DFT results

tetragonal CaScHfPt2 (I-4m2) by r2SCAN meta-GGA -> ε″ (interband, 3 eV) 5.8, ε″ (interband, 5 eV) 9.1
FeSi-type TcSi by r2SCAN meta-GGA -> ε″ (interband, 3 eV) 14, ε″ (interband, 5 eV) 9.9
antiperovskite manganese nickel nitride (Pm-3m) by r2SCAN meta-GGA -> ε″ (interband, 0.5 eV) 39, ε″ (interband, 0.75 eV) 30, ε″ (interband, 1 eV) 26, ε″ (interband, 1.25 eV) 26, ε″ (interband, 1.5 eV) 22, ε″ (interband, 2 eV) 19
orthorhombic La3NiN (Pnma) by r2SCAN meta-GGA -> ε″ (interband, 0.5 eV) 60, ε″ (interband, 0.75 eV) 46, ε″ (interband, 1 eV) 35, ε″ (interband, 1.25 eV) 26, ε″ (interband, 1.5 eV) 16, ε″ (interband, 2 eV) 15
tetragonal Ti5Fe4Ni (P4/mmm) by r2SCAN meta-GGA -> ε″ (interband, 3 eV) 24, ε″ (interband, 5 eV) 12
Y4Ni3Zn (Pmm2) by r2SCAN meta-GGA -> ε″ (interband, 3 eV) 10, ε″ (interband, 5 eV) 4.6
MnP-type FeAs (Pnma) by r2SCAN meta-GGA -> ε″ (interband, 0.5 eV) 17, ε″ (interband, 0.75 eV) 38, ε″ (interband, 1 eV) 36, ε″ (interband, 1.25 eV) 34, ε″ (interband, 1.5 eV) 26, ε″ (interband, 2 eV) 27
rhombohedral Sc4Pd2AuZn (R-3m) by r2SCAN meta-GGA -> ε″ (interband, 0.5 eV) 78, ε″ (interband, 0.75 eV) 25, ε″ (interband, 1 eV) 12, ε″ (interband, 1.25 eV) 6.9, ε″ (interband, 1.5 eV) 6.7, ε″ (interband, 2 eV) 6.1
BaAuZnGa2 (I-4m2) by r2SCAN meta-GGA -> ε″ (interband, 3 eV) 9.4, ε″ (interband, 5 eV) 6.0
monoclinic YGaAl (C2/m) by r2SCAN meta-GGA -> ε″ (interband, 3 eV) 18, ε″ (interband, 5 eV) 7.7
orthorhombic SrNi2Ga2 (Fddd) by r2SCAN meta-GGA -> ε″ (interband, 0.5 eV) 98, ε″ (interband, 0.75 eV) 41, ε″ (interband, 1 eV) 30, ε″ (interband, 1.25 eV) 26, ε″ (interband, 1.5 eV) 18, ε″ (interband, 2 eV) 10
orthorhombic FeCoAlSi (Pmmm) by r2SCAN meta-GGA -> ε″ (interband, 0.5 eV) 17, ε″ (interband, 0.75 eV) 17, ε″ (interband, 1 eV) 19, ε″ (interband, 1.25 eV) 20, ε″ (interband, 1.5 eV) 19, ε″ (interband, 2 eV) 16
trigonal Ta3V8Sn (P3m1) by r2SCAN meta-GGA -> ε″ (interband, 0.5 eV) 104, ε″ (interband, 0.75 eV) 61, ε″ (interband, 1 eV) 52, ε″ (interband, 1.25 eV) 43, ε″ (interband, 1.5 eV) 35, ε″ (interband, 2 eV) 29
Ag3In (Pmm2) by r2SCAN meta-GGA -> ε″ (interband, 3 eV) 6.3, ε″ (interband, 5 eV) 3.4
cubic NbFe4Pt (F-43m) by r2SCAN meta-GGA -> ε″ (interband, 3 eV) 16, ε″ (interband, 5 eV) 10
orthorhombic YMgCu10 (Pmmm) by r2SCAN meta-GGA -> ε″ (interband, 0.5 eV) 116, ε″ (interband, 0.75 eV) 66, ε″ (interband, 1 eV) 37, ε″ (interband, 1.25 eV) 23, ε″ (interband, 1.5 eV) 13, ε″ (interband, 2 eV) 11
trigonal YScNi2Ga2 (P-3m1) by r2SCAN meta-GGA -> ε″ (interband, 0.5 eV) 63, ε″ (interband, 0.75 eV) 26, ε″ (interband, 1 eV) 24, ε″ (interband, 1.25 eV) 26, ε″ (interband, 1.5 eV) 22, ε″ (interband, 2 eV) 13
monoclinic Pd8AuZn2 (C2/m) by r2SCAN meta-GGA -> ε″ (interband, 3 eV) 11, ε″ (interband, 5 eV) 5.1
SrZrPt (P4/nmm) by r2SCAN meta-GGA -> ε″ (interband, 0.5 eV) 24, ε″ (interband, 0.75 eV) 13, ε″ (interband, 1 eV) 9.6, ε″ (interband, 1.25 eV) 6.6, ε″ (interband, 1.5 eV) 12, ε″ (interband, 2 eV) 17
tetragonal W2Mn2Fe2GaAl (P-4m2) by r2SCAN meta-GGA -> ε″ (interband, 3 eV) 23, ε″ (interband, 5 eV) 9.8
Ti2Rh3Pd3 (Pmmm) by r2SCAN meta-GGA -> ε″ (interband, 0.5 eV) 35, ε″ (interband, 0.75 eV) 37, ε″ (interband, 1 eV) 29, ε″ (interband, 1.25 eV) 31, ε″ (interband, 1.5 eV) 48, ε″ (interband, 2 eV) 44
orthorhombic V3W2Mo (Cmmm) by r2SCAN meta-GGA -> ε″ (interband, 0.5 eV) 59, ε″ (interband, 0.75 eV) 31, ε″ (interband, 1 eV) 30, ε″ (interband, 1.25 eV) 30, ε″ (interband, 1.5 eV) 31, ε″ (interband, 2 eV) 25
YScIn (P63/mmc) by r2SCAN meta-GGA -> ε″ (interband, 0.5 eV) 20, ε″ (interband, 0.75 eV) 20, ε″ (interband, 1 eV) 26, ε″ (interband, 1.25 eV) 29, ε″ (interband, 1.5 eV) 25, ε″ (interband, 2 eV) 15
monoclinic Y3RhTe (P21/m) by r2SCAN+rVV10 -> ε″ (interband, 0.5 eV) 47, ε″ (interband, 0.75 eV) 24, ε″ (interband, 1 eV) 23, ε″ (interband, 1.25 eV) 17, ε″ (interband, 1.5 eV) 14, ε″ (interband, 2 eV) 9.0